First-principles data

Au2InSb in P21/m
functional: DFT (PBE)
Au-site bond length averaged over the 7 nearest neighbours: 2.920 Å